Calculated properties

Calculations on Hf(HF)NF/HfN(100) with mixed Hf/N termination with rev-vdW-DF2 (remark: some starts fell apart, so it may be short-lived) yield a nearest surface N distance from adsorbate Hf of 2.13 Å, a shortest hafnium-hafnium bond from adsorbate to surface of 2.99 Å, a nearest surface Hf distance from adsorbate F of 2.17 Å, a nearest surface Hf distance from adsorbate N of 1.96 Å, a length of the longest Hf-F bond within the adsorbed species of 2.45 Å and an adsorbate F–H bond length of 1.00 Å.